According to r²SCAN+rVV10, the reaction Si-O + H2 → Si-H + H-O of one molecule with one Si-O bond in densified amorphous SiO2 network (before reaction, molecule next to a 1.63 Å scissile bond chosen as representative, where the attacked silicon has 4 O ligands and the leaving oxygen binds 2 Si at 131° to the bond) (remark: the glass is a bond-switching model) has a Bader charge of the attacked Si of 3.26 e, a Bader charge of the leaving O of -1.63 e, a Bader charge of the molecule's attacking H of 0.00 e and a Bader charge of the transferred H of 0.00 e.
According to r²SCAN+rVV10, the reaction Si-O + H2S → Si-SH + H-O of one molecule with one Si-O bond in Si30C10O55H30 model of organosilicate glass (SiCOH) with a methyl-to-silicon ratio of 1:3 (one typical site, d(Si–O) = 1.62 Å, ∠Si–O–Si = 137°, attacked Si coordination 4 O, leaving O coordination 2 Si, molecule not yet present) (remark: the glass is a bond-switching model) has a Bader charge of the attacked Si of 3.27 e and a Bader charge of the leaving O of -1.63 e.
According to r²SCAN+rVV10, the reaction Si-H + H2S → Si-SH + H2 of one molecule with one Si-H bond in silicon (amorphous, hydrogenated, 10 at.% H, cell formula H12Si108) (at one 1.49 Å bond picked for a low transition state, with the attacked Si bonded to 1 H and 3 Si, and the leaving H to 1 Si, before the molecule comes) (remark: a learned potential made the glass) has a Bader charge of the attacked Si of 0.69 e and a Bader charge of the leaving H of -0.62 e.
At the r²SCAN+rVV10 level, the reaction Si-O + CH3OH → Si-OCH3 + H-O of one molecule with one Si-O bond in amorphous SiO2 with one OH group per six Si atoms (Si36O75H6 model) (prior to exposure to the molecule, single site chosen for low TS energy: bond length 1.63 Å, attacked Si bound to 4 O, leaving O bound to 2 Si at 138° to the bond) (remark: the glass is a bond-switching model) shows a Bader charge of the attacked Si of 3.26 e and a Bader charge of the leaving O of -1.63 e.
At the r²SCAN+rVV10 level, the reaction Si-O + CH3OH → Si-OCH3 + H-O of one molecule with one Si-O bond in amorphous phase of Si2N2O (molecule in place ahead of cleavage of one typical 1.61 Å bond, between the attacked Si center with 3 O and 1 N ligands and a leaving O shared by 2 Si at an angle of 114 degrees) (remark: a learned potential made the glass) shows a Bader charge of the attacked Si of 3.21 e, a Bader charge of the leaving O of -1.63 e, a Bader charge of the molecule's O of -1.34 e and a Bader charge of the transferred H of 0.66 e.
According to r²SCAN+rVV10, the reaction Si-O + HBr → Si-Br + H-O of one molecule with one Si-O bond in FSG dielectric (SiOF) with [F] = 7 at.% (Si36F8O68) (bare site, d(Si–O) = 1.63 Å at one site picked for a low product energy, attacked Si coordination 4 O, leaving O coordination 2 Si, ∠ to bond 128°) (remark: the glass is a bond-switching model) has a Bader charge of the attacked Si of 3.27 e and a Bader charge of the leaving O of -1.63 e.
According to r²SCAN+rVV10, the reaction Si-C + CH3OH → Si-OCH3 + H-C of one molecule with one Si-C bond in hydrogenated amorphous silicon-carbon alloy (a-SiC:H) with 42 at.% H (model composition Si40C44H60) (at one 1.88 Å bond picked as typical, with the attacked Si bonded to 3 C and 1 Si, and the leaving C to 2 H and 2 Si at angles of 101°, 113° and 116° to the bond, before the molecule comes) (remark: the glass is a bond-switching model) has a Bader charge of the attacked Si of 2.09 e and a Bader charge of the leaving C of -1.44 e.
According to r²SCAN+rVV10, the reaction Si-N + H2S → Si-SH + H-N of one molecule with one Si-N bond in Si40O40N18C10H14 model of amorphous SiOCN with 11 at.% hydrogen (TS, typical Si–N bond of 1.81 Å, attacked Si: 2 O, 2 N, leaving N: 3 Si at 106°, 127° to the bond) (remark: the glass is a bond-switching model) has a Bader charge of the attacked Si of 2.96 e, a Bader charge of the leaving N of -2.11 e, a Bader charge of the molecule's S of -0.40 e and a Bader charge of the transferred H of 0.41 e.